| Formula | Space group | Functional | Remark | Alloy formation enthalpy from the P4/mmm parent compounds BaNb$_{4}$O$_{6}$ and BaTa$_{4}$O$_{6}$ [meV/atom] |
|---|---|---|---|---|
| barium tantalum niobium oxide (BaTa$_{3}$NbO$_{6}$) | Pmmm, no. 47 | vdW-DF-C09 | doubtful: it includes the strain energy of another functional's geometry | -6.053 |